Crystal & Space group & System & experiment & Method & Remark & Result \\
\hline
As1 P3 Si2 Zn2 & #5 & temperature: 600, bands: hse06, carriers: holes, doping: 19 & - & perturbation theory (r2SCAN) & - & electronic relative permittivity ε_el provided to AMSET 9.8 \\
Be1 Hg4 S5(210) slab & #82 & - & - & r2SCAN+rVV10 & perhaps lowered by a distortion & surface energy γ 0.4 J m-2 \\
Os3Ge7 & Im-3m & - & - & DFT (r2SCAN) & - & middle principal plasma frequency normalised by the highest 1; solar absorptivity of a planar surface 50 %; luminous transmittance in daylight (200 nm film) 0.00 %; plasmonic figure of merit −ε′/ε″ at 555 nm 0.00; reflectance R at λ = 555 nm 35 %; reflectance difference between polarizations at 555 nm 0 points \\
In1 Sc1 Te3 & #12 & - & - & HSEsol & - & calculated band gap 0.8 eV \\
Cs1 O8 P2 Ta1 & #12 & - & - & DFT (r2SCAN) & - & net spin moment 0.0 μB/atom \\
C2 N4 Zr9 & #165 & - & - & r2SCAN, harmonic & - & ω_max (r2SCAN) 575 cm-1; DFT (r2SCAN) frequency of the lowest-lying period-doubling lattice mode (imaginary taken as negative) 41 cm-1; upper bound over lower bound of the lowest forbidden phonon frequency range (DFT-r2SCAN, 1 if there is none) 1.32; volumetric lattice heat capacity C_V/V at 298 K from r2SCAN harmonic phonons 2.307 MJ/(m³·K) \\
La2 Pt1 Zn1 & #59 & spin-paired calculation & - & DFT (r2SCAN) & - & E_form -0.8 eV atom⁻¹ \\
Co3 Pd8 & #12 & - & - & DFT (r2SCAN) & - & compression modulus 178 GPa \\
Cd6 Ge1 O8 & #225 & - & - & DFT (r2SCAN) & - & largest principal value of the r2SCAN BTE lattice thermal conductivity tensor at room temperature 4.98 W/m·K \\
POBr3 & Pnma & (010) surface & - & r2SCAN+rVV10 & - & ionization energy 7.1 eV \\
double perovskite Sr2AlTaO6 & Fm-3m & - & - & DFT (r2SCAN) & - & electronic contribution to the dielectric constant 4.02; lowest zone-center optical phonon frequency 47 cm-1; maximum zone-center phonon frequency with LO-TO splitting 868 cm-1; mean wavenumber of the polar vibrational modes 198 cm-1 \\
Pd3 S1(112) slab & #63 & - & - & r2SCAN+rVV10 & - & surface energy γ 1.3 J m-2 \\
Ti4Ga5Al & P4/m & - & - & DFT (r2SCAN) & - & E_form -0.5 eV atom⁻¹ \\
α-SnSe & - & - & thermal conductivity 1.8 W/(m K) (Pnma, single crystal, 298 K, lattice part, near-stoichiometric crystal) & Boltzmann equation in r2SCAN+rVV10 & - & proportion of κ_L due to wave-like phonon tunnelling at room temperature (Boltzmann equation, r2SCAN) 4.00 %; ratio of the largest to the smallest principal lattice thermal conductivity at room temperature in r2SCAN with van der Waals interactions 3.07; worst-direction phonon thermal conductivity k_ph at room temperature (Boltzmann transport, r2SCAN) 0.93 W/m·K; average frequency-normalised phonon broadening at room temperature from r2SCAN including dispersion interactions 1.8 %; BTE-calculated mean phonon thermal conductivity κ_ph at room temperature using the r²SCAN functional 1.74 W/m·K \\
Mg1 Sc2 Te4 & #227 & - & - & hybrid DFT (HSE06) & - & calculated band gap 1.1 eV \\
BeGaAlTe4 & I-4 & (101) surface & - & DFT (r2SCAN) & may be polar & surface energy γ 0.4 J m-2 \\